Formula; Method; Remark; log₁₀(doping limit/cm⁻³)
Be-doped (10^19.05 cm⁻³) GaAs alloyed with 40% GaP and grown at 850 °C with an anion share of 0.7; HSE (33% exact exchange) defect energies in mass action; in holes, at the solubility limit; 19.32